Calculated properties

Calculations on the (100) Li₂Sm₂Ge₃ surface in Cmcm (top layer Li₂Sm₂Ge₃, then Li₂Sm₂Ge₃) with DFT (r2SCAN) yield a work function Φ of 3.7 eV.

With DFT (r2SCAN), we obtain for Vac_Zn⁰ in ScPdZn in Cmcm (Zn-rich chemical potentials) an E_f (unrelaxed) of 1.59 eV and a ΔM_tot of 0.0 Bohr magnetons.

Calculations on Vac_S in Cd₂SeS in P3m1 (defect formation energy minimized over growth conditions) with r²SCAN+rVV10 with HSE06 band edges (remark: further charges may be stable) yield a formation energy in the +2 charge state with the Fermi level at the valence band maximum of -0.36 eV, a formation energy in the +1 charge state with the Fermi level at the valence band maximum of 0.96 eV and a formation energy in the 0 charge state with the Fermi level at the valence band maximum of 1.34 eV.

Calculations on Vac_Cu⁰ in infinite-layer CaCuO₂ (Cu-rich chemical potentials) with DFT (r2SCAN) yield a formation energy of 1.7 eV.